SevenNet-l3i5 (machine-learned potential) predicts that Mg2HgZnO4 [P4mm] has a Hill-averaged shear modulus GH of 33.25 GPa, a Young's modulus E in the Hill approximation of 90.72 GPa, an elastic tensor component C11 of 234.7 GPa, an elastic tensor component C12 of 57.44 GPa, an elastic tensor component C13 of 81.97 GPa and an elastic tensor component C33 of 124.3 GPa. r2SCAN+D3(BJ) gives S1 Se3 Sn1 Zr1 [Pm] a mean atomic volume of 26 A^3/atom. rSCAN gives C2 Ge2 Sn1 [R3m] a near-Fermi-level density of states (DOS, window half-width ≈ 0.2 eV) of 0.275 states/eV per atom. SevenNet-0 (machine-learned potential) gives Fe3 Ga2 Mn3 [Amm2] a Hill-averaged shear modulus GH of 35.86 GPa and a Young's modulus E in the Hill approximation of 95.48 GPa. DFT-PBEsol gives C2 Nb1 Si1 [P3m1] (P3m1-ordered, unlike-pair fraction 38%) a near-Fermi-level density of states (DOS, window half-width ≈ 0.4 eV) of 0.400 states/eV per atom and an energy difference ΔE with respect to the P63mc ordered configuration of -30.30 meV per atom. r2SCAN+rVV10 predicts that a sheet of Pb3BiSb5Te12 has an ionization potential of 5.4 eV. PW91 gives Co3 Ge1 Si2 Ti3 [P-62m] (-1.6% (0001) biaxial strain) a near-Fermi-level density of states (DOS, window half-width ≈ 0.2 eV) of 0.711 states/eV per atom. r2SCAN+rVV10 predicts that S1 Se2 Te1 W2 [Cm] (remark: doubtful: it includes the strain energy of another functional's geometry) has an E_form of -0.5 eV/atom. rigid-ion Morse (force field) gives Mg2SiO4 [P-3m1] (+1% uniaxial strain along [0001]) a frequency of the lowest Γ-point optical mode (negative values denote imaginary frequencies) of 105.7 cm⁻¹. DFT (r2SCAN) gives Ge3 N8 Zr3 [R3] a density of 5.594 g cm⁻³, a mean nearest-neighbour (NN) spacing of 1.892 Å, a unit-cell edge length a of 9.502 Å, a cell parameter along the c axis of 6.875 Å and an avg. NN distance at the Ge site (4 neighbors) of 1.871 Å. PBEsol+D3(BJ) gives As2 Mg1 Tl2 [R-3m] a near-Fermi-level density of states (DOS, window half-width ≈ 0.2 eV) of 0.229 states/eV per atom. PBE+U gives Er1 Li1 O8 V3 [P3m1] an E_form of -2.8 eV/atom.